Computed values

[HSE06 hybrid DFT] Cu2SiTe3 [Fdd2], Ge substituting for Si, 1 in 4: calculated max. energy gap near EF = 0.493 eV, calculated HOMO-LUMO gap = 0.493 eV
[r2SCAN+rVV10] AlO6Sb2Sc [R3m, rhombohedral]: atomic volume = 12.9 Å³/atom